First-principles data

amorphous SiO2 surface with an OH density of 4.1 nm⁻², reaction OH* + pyrrole → NC4H4* + H2O, 1.45 nm² cell, gas at 10 Pa
functional: transition-state theory on HSE06-D3(BJ)//r2SCAN+rVV10
remark: r2SCAN+rVV10 missed its lab check on sticking probabilities; an approximate top, which may be no true saddle; one patch of a glass that a learned potential made; the adsorbed and transition states count from slightly different forms of the surface; the slab has a lower form
log₁₀ of the net reaction rate per surface site (s⁻¹) at 150 °C, side reactions ignored: -9.8
log₁₀ of the net reaction rate per surface site (s⁻¹) at 250 °C, side reactions ignored: -8.0
log₁₀ of the net reaction rate per surface site (s⁻¹) at 350 °C, side reactions ignored: -6.8
log₁₀ of the net reaction rate per surface site (s⁻¹) at 450 °C, side reactions ignored: -5.8

bare W(110), reaction HfCl4 → HfCl3* + Cl* at a full inhibitor layer of dichlorodimethylsilane (bound by SiMe2Cl2 → SiC2H6* + 2 Cl*; 2.0 per nm²), 1.48 nm² cell, gas at 10 Pa
functional: transition-state theory on r2SCAN+rVV10
remark: not checked against measurements; from a constrained structure, not a true saddle; the inhibitors move aside, over an unknown barrier; the product can fall back, so it assumes a further step that takes 1 s; with estimated vibrations
log₁₀ of the net reaction rate per surface site (s⁻¹) at 150 °C, side reactions ignored: -4.2
log₁₀ of the net reaction rate per surface site (s⁻¹) at 250 °C, side reactions ignored: -6.0
log₁₀ of the net reaction rate per surface site (s⁻¹) at 350 °C, side reactions ignored: -7.3

amorphous Al2O3 surface with an OH density of 7.2 nm⁻², reaction O-H* + RuO4 → O-RuO3(OH)*, 1.11 nm² cell, gas at 10 Pa
functional: transition-state theory on optB88-vdW//r2SCAN+rVV10
remark: r2SCAN+rVV10 missed its lab check on sticking probabilities; includes a surface proton's move; one patch of a glass that a learned potential made; other bonds change too; the product can fall back, so it assumes a further step that takes 1 s; the slab has a lower form; with estimated vibrations
log₁₀ of the net reaction rate per surface site (s⁻¹) at 150 °C, side reactions ignored: -14.2
log₁₀ of the net reaction rate per surface site (s⁻¹) at 250 °C, side reactions ignored: -14.1
log₁₀ of the net reaction rate per surface site (s⁻¹) at 350 °C, side reactions ignored: -14.1
log₁₀ of the net reaction rate per surface site (s⁻¹) at 450 °C, side reactions ignored: -14.0

amorphous HfO2 surface with an OH density of 6.7 nm⁻², reaction MoCl5 → MoCl4* + Cl*, 1.19 nm² cell, gas at 10 Pa
functional: transition-state theory on HSE06-D3(BJ)//r2SCAN+rVV10
remark: r2SCAN+rVV10 missed its lab check on sticking probabilities; includes a rearrangement of the surface; one patch of a glass that a learned potential made; other bonds change too
log₁₀ of the net reaction rate per surface site (s⁻¹) at 150 °C, side reactions ignored: 4.2
log₁₀ of the net reaction rate per surface site (s⁻¹) at 250 °C, side reactions ignored: 4.1
log₁₀ of the net reaction rate per surface site (s⁻¹) at 350 °C, side reactions ignored: 4.1
log₁₀ of the net reaction rate per surface site (s⁻¹) at 450 °C, side reactions ignored: 4.1

bare Ru(0001), reaction Ru(EtCp)2 → C14H17Ru* + H* (by C-H scission; Ru(EtCp)2 = bis(ethylcyclopentadienyl)ruthenium) at a full inhibitor layer of 2,2,6,6-tetramethyl-3,5-heptanedione (enol) (bound by Hthd → C11H19O2* + ½ H2; 1.9 per nm²), less one molecule per cell,, 1.57 nm² cell, gas at 10 Pa
functional: transition-state theory on rev-vdW-DF2//r2SCAN+rVV10
remark: not checked against measurements; assumes that the H is carried off; the inhibitors move aside, over an unknown barrier; with estimated vibrations
log₁₀ of the net reaction rate per surface site (s⁻¹) at 150 °C, side reactions ignored: 2.8
log₁₀ of the net reaction rate per surface site (s⁻¹) at 250 °C, side reactions ignored: 2.4
log₁₀ of the net reaction rate per surface site (s⁻¹) at 350 °C, side reactions ignored: 1.8

bare (110) face of NiAl, reaction MoO2Cl2 → MoO2Cl* + Cl*, 0.92 nm² cell, gas at 10 Pa
functional: transition-state theory on r2SCAN+rVV10
remark: this method missed its lab check on sticking probabilities; a higher saddle may lie on the way; a structure isn't fully relaxed; the product can fall back, so it assumes a further step that takes 1 s
log₁₀ of the net reaction rate per surface site (s⁻¹) at 150 °C, side reactions ignored: 1.6
log₁₀ of the net reaction rate per surface site (s⁻¹) at 250 °C, side reactions ignored: 1.4
log₁₀ of the net reaction rate per surface site (s⁻¹) at 350 °C, side reactions ignored: 1.3
log₁₀ of the net reaction rate per surface site (s⁻¹) at 450 °C, side reactions ignored: 1.2

amorphous Si3N4 surface with 4.3 NH2 nm⁻² and 4.3 NH nm⁻², reaction [C5HF6O2]* + RuO4 → [C5HF6O2]O2RuO2* at a full inhibitor layer of hexafluoroacetylacetone (enol) (bound by Hhfac + NH2* → C5HO2F6* + NH3; 1.7 per nm²), 1.16 nm² cell, gas at 10 Pa
functional: transition-state theory on r2SCAN+rVV10
remark: not checked against measurements; its edge-sharing tetrahedra may be unusually reactive; its electronic state is in doubt; one patch of a glass that a learned potential made; the product can fall back, so it assumes a further step that takes 1 s; the slab has a lower form; with estimated vibrations
log₁₀ of the net reaction rate per surface site (s⁻¹) at 150 °C, side reactions ignored: -0.5
log₁₀ of the net reaction rate per surface site (s⁻¹) at 250 °C, side reactions ignored: -1.7
log₁₀ of the net reaction rate per surface site (s⁻¹) at 350 °C, side reactions ignored: -3.4

monoclinic ZrO2(-111), hydroxylated (4.5 bridging OH per nm²), reaction O-H* + Ru(tmm)(CO)3 → O-Ru(CO)3(tmm·H)* (Ru(tmm)(CO)3 = tricarbonyl(trimethylenemethane)ruthenium) at a full inhibitor layer of aniline (bound by aniline + OH* → C6H6N* + H2O; 2.3 per nm²), less one molecule per cell,, 1.33 nm² cell, gas at 10 Pa
functional: transition-state theory on ωB97M-V//r2SCAN+rVV10
remark: not checked against measurements; other bonds change too; the product can fall back, so it assumes a further step that takes 1 s; with estimated vibrations
log₁₀ of the net reaction rate per surface site (s⁻¹) at 150 °C, side reactions ignored: -11.8
log₁₀ of the net reaction rate per surface site (s⁻¹) at 250 °C, side reactions ignored: -12.0
log₁₀ of the net reaction rate per surface site (s⁻¹) at 350 °C, side reactions ignored: -12.3

amorphous TiO2 with 4.1 OH per nm², reaction Ru(EtCp)2 → Ru(EtCp)* + EtCp* (Ru(EtCp)2 = bis(ethylcyclopentadienyl)ruthenium), 1.46 nm² cell, gas at 10 Pa
functional: transition-state theory on HSE06-D3(BJ)//r2SCAN+rVV10
remark: r2SCAN+rVV10 missed its lab check on sticking probabilities; a higher saddle may lie on the way; one patch of a glass that a learned potential made; the product can fall back, so it assumes a further step that takes 1 s; the saddle covers only part of the step; the saddle may be that of another motion; with estimated vibrations
log₁₀ of the net reaction rate per surface site (s⁻¹) at 150 °C, side reactions ignored: -28.3
log₁₀ of the net reaction rate per surface site (s⁻¹) at 250 °C, side reactions ignored: -21.2
log₁₀ of the net reaction rate per surface site (s⁻¹) at 350 °C, side reactions ignored: -19.6
log₁₀ of the net reaction rate per surface site (s⁻¹) at 450 °C, side reactions ignored: -18.9

bare Mo(110), reaction [C4H7O]* + Mo(cht)(CO)3 → [C4H7O]Mo(cht)(CO)2* + CO (Mo(cht)(CO)3 = tricarbonyl(cycloheptatriene)molybdenum) at a full inhibitor layer of butanal (bound by butanal → C4H7O* + ½ H2; 5.9 per nm²), 1.54 nm² cell, gas at 10 Pa
functional: transition-state theory on r2SCAN+rVV10
remark: not checked against measurements; from a constrained structure, not a true saddle; the final products' energy is unknown; with estimated vibrations
log₁₀ of the net reaction rate per surface site (s⁻¹) at 150 °C, side reactions ignored: -45.0
log₁₀ of the net reaction rate per surface site (s⁻¹) at 250 °C, side reactions ignored: -37.2
log₁₀ of the net reaction rate per surface site (s⁻¹) at 350 °C, side reactions ignored: -31.9

Cu2O(100) slab with 5.6 bridge-bonded OH per nm² (native Cu oxide model), reaction Ru(tmm)(CO)3 → Ru(tmm)(CO)2* + CO (Ru(tmm)(CO)3 = tricarbonyl(trimethylenemethane)ruthenium) at a full inhibitor layer of ethanol (bound by EtOH + OH* → C2H5O* + H2O; 5.6 per nm²), less one molecule per cell,, 1.43 nm² cell, gas at 10 Pa
functional: transition-state theory on r2SCAN+rVV10
remark: not checked against measurements; with estimated vibrations
log₁₀ of the net reaction rate per surface site (s⁻¹) at 150 °C, side reactions ignored: -21.6
log₁₀ of the net reaction rate per surface site (s⁻¹) at 250 °C, side reactions ignored: -17.8
log₁₀ of the net reaction rate per surface site (s⁻¹) at 350 °C, side reactions ignored: -15.1

Si(100)-(2×1), with one Cl on each dimer atom, reaction SnCl4 → SnCl3* + Cl* (opening one of the surface's Si-Si bonds), 1.18 nm² cell, gas at 10 Pa
functional: transition-state theory on rev-vdW-DF2//r2SCAN+rVV10
remark: this method missed its lab check on sticking probabilities; a lower path may exist; its electronic state is in doubt; the product can fall back, so it assumes a further step that takes 1 s
log₁₀ of the net reaction rate per surface site (s⁻¹) at 150 °C, side reactions ignored: -27.5
log₁₀ of the net reaction rate per surface site (s⁻¹) at 250 °C, side reactions ignored: -24.7
log₁₀ of the net reaction rate per surface site (s⁻¹) at 350 °C, side reactions ignored: -22.7
log₁₀ of the net reaction rate per surface site (s⁻¹) at 450 °C, side reactions ignored: -21.2

bare (111) face of copper, reaction HfCl4 → HfCl3* + Cl* at a full inhibitor layer of butyl(dimethylamino)dimethylsilane (bound by SiMe2(nBu)(NMe2) → SiC8H20N* + ½ H2; 1.3 per nm²), 1.48 nm² cell, gas at 10 Pa
functional: transition-state theory on optB88-vdW//r2SCAN+rVV10
remark: not checked against measurements; from a constrained structure, not a true saddle; the product can fall back, so it assumes a further step that takes 1 s; the top may be a constrained point on the way into the layer; with estimated vibrations
log₁₀ of the net reaction rate per surface site (s⁻¹) at 150 °C, side reactions ignored: -5.8
log₁₀ of the net reaction rate per surface site (s⁻¹) at 250 °C, side reactions ignored: -7.0
log₁₀ of the net reaction rate per surface site (s⁻¹) at 350 °C, side reactions ignored: -7.8

amorphous Ta2O5 surface with an OH density of 4.7 nm⁻², reaction C2H5O* → C2H4 + O* + H* at a full inhibitor layer of ethanol (bound by EtOH + OH* → C2H5O* + H2O; 4.7 per nm²), 1.27 nm² cell
functional: transition-state theory on ωB97M-V//r2SCAN+rVV10
remark: r2SCAN+rVV10 missed its lab check on layers' densities and losses; one patch of a glass that a learned potential made; the loss may only thin the layer; the slab has a lower form
log₁₀ of the net reaction rate per surface site (s⁻¹) at 150 °C, side reactions ignored: -13.4
log₁₀ of the net reaction rate per surface site (s⁻¹) at 250 °C, side reactions ignored: -8.4
log₁₀ of the net reaction rate per surface site (s⁻¹) at 350 °C, side reactions ignored: -5.0
log₁₀ of the net reaction rate per surface site (s⁻¹) at 450 °C, side reactions ignored: -2.5